Simulation summary

formula	symmetry	case	method	result
C$_{2}$SiSn	P3m1	P3m1 ordered phase, 12% dissimilar pairs	HSE06	calculated VBM–CBM gap 1.8 eV
wurtzite GeSi	P6$_{3}$mc	-0.75% strain applied along the [1$\bar{1}$00] axis	Tersoff (force field)	lowest zone-centre optic mode frequency (negative when imaginary) 126.4 1/cm
MoSSeTe$_{2}$W	P3m1	-	HSE06	calculated VBM–CBM gap 1.0 eV
WC-type NV	-	-	WC	average electron speed at the Fermi level 2.438 10⁵ m/s